β′-Mg9Si5, Si 2p core level, reference: silicon, in space group 227; DFT (r2SCAN); binding energy with respect to the top of the valence band 98.27 eV; core-electron binding energy shift (ΔCEBE) -0.52 eV; core-level shift excluding final-state screening -0.16 eV; final-state contribution to the CLS -0.35 eV
monoclinic cadmium pyrovanadate (Cd2V2O7) (#12); DFT (r2SCAN); distance between the nearest vanadium and oxygen atoms 1.70 Å; distance between the nearest cadmium and oxygen atoms 2.24 Å
rhombohedral indium triphosphide (InP3) (#166), electrons; HSE06 + SOC; thermopower at 600 K for a doping level of 1e+18 cm⁻³ 14 uV/K; thermopower at 600 K for a doping level of 1e+19 cm⁻³ 14 uV/K; thermopower at 600 K for a doping level of 1e+20 cm⁻³ 8 uV/K; thermopower at 600 K for a doping level of 1e+21 cm⁻³ -19 uV/K
orthorhombic AlGaO3 (#33); DFT (r2SCAN); powder SHG coefficient 0.32 pm/V; largest second-harmonic generation d coefficient for all-parallel polarisations 0.67 pm/V; Miller's rule coefficient Δ 0.022 pm/V
rhombohedral O2RbSc (#166); DFT (r2SCAN); rms displacement of Rb along c at 298 K 0.098 Å; √⟨u_⊥c²⟩ of Rb at 298 K 0.089 Å; rms displacement of Sc along c at 298 K 0.071 Å; √⟨u_⊥c²⟩ of Sc at 298 K 0.065 Å; rms displacement of O along c at 298 K 0.077 Å; √⟨u_⊥c²⟩ of O at 298 K 0.075 Å
cubic BeTi (#221), holes; HSE06 + SOC; thermopower at 900 K for a doping level of 1e+18 cm⁻³ 31 uV/K; thermopower at 900 K for a doping level of 1e+19 cm⁻³ 31 uV/K; thermopower at 900 K for a doping level of 1e+20 cm⁻³ 32 uV/K; thermopower at 900 K for a doping level of 1e+21 cm⁻³ 40 uV/K
triclinic F5Ni3O (#1); r2SCAN+U; switching energy barrier ΔE (upper limit) 317 meV atom⁻¹; upper limit on the depth of the polar energy well 167 meV atom⁻¹; upper bound on the ideal switching field 222 MV/cm; energy of the nonpolar reference structure relative to the polar phase 167 meV atom⁻¹
W2N (P63/mmc); DFT (r2SCAN); average linear thermal expansion coefficient at 300 K 4.7 ×10⁻⁶ K⁻¹; mean coefficient of linear thermal expansion from 300 to 1000 K 5.4 ×10⁻⁶ K⁻¹; coefficient of thermal expansion at 300 K in the full quasiharmonic approximation 4.8 ×10⁻⁶ K⁻¹; average Gruneisen parameter at 300 K 1.80; isochoric temperature derivative of pressure at 300 K 5.2 MPa/K; ZPE-induced relative change in equilibrium volume 0.35 % of volume